DFT results

Crystal; Symmetry; Functional; Bulk elastic modulus [GPa]
Ti3AlN; Pm-3m; r²SCAN; 174
Re2B; P63/mmc; r²SCAN; 374
nickel(II) dichromate; P21/c; r²SCAN+U; 21
Fe3InO6; Ia-3; r²SCAN+U; 197